## MnNbO4 [I-4m2]
HSE06 results
calculated minimum direct band gap: 2.10 eV

## Mn6Ga5 [P6_3/mmc]
r2SCAN results
remark: metallic, and in good metals electrons carry most of the heat
bulk modulus divided by modulus of rigidity: 1.32
P-wave velocity VP: 4.90 km/s
shear-wave speed cs: 3.01 km/s
mean sound speed: 3.32 km/s
Debye temperature: 403 K
lower limit of lattice thermal conductivity: 1.0 W/m-K

## CaAgZnIn [F-43m]
r2SCAN results
intensity reflection coefficient at 450 nm: 62 %
intensity reflection coefficient at 550 nm: 75 %
intensity reflection coefficient at 633 nm: 81 %
intensity reflection coefficient at 650 nm: 81 %

## Ni2Rh2Ir [R-3m]
r2SCAN results
average volume per atom: 12.8 Å^3/atom